Simulation summary

Task: estimate the PBE with spin-orbit coupling result for BiCuHgS₃ (Pc, monoclinic).
Answer: Rashba coefficient of the conduction edge in PBE 1.53 eV Å, share of the conduction edge's spins on one axis in PBE 60 % and valley splitting of the valence edge in PBE 0.000 meV